a V_N–Cl pair near the Si$_3$N$_4$/Al$_{0.25}$Ga$_{0.75}$N heterointerface on the polar faces (1.4 Å from interface 1 on the Al$_{0.25}$Ga$_{0.75}$N side, metal-face Al$_{0.25}$Ga$_{0.75}$N(0001) in contact with Si$_3$N$_4$) was studied in DFT-r2SCAN (remark: one site in one model; not checked against measurements), where its energy change upon passivation, with atoms supplied by or released as Cl$_2$ molecules and the Fermi energy at the center of the Al$_{0.25}$Ga$_{0.75}$N bandgap (negative when exothermic) equals -0.96 eV and its reaction energy for defect + HCl → passivated defect + 1/2 H$_2$ (negative if exothermic), Fermi level at midgap of Al$_{0.25}$Ga$_{0.75}$N equals 0.01 eV.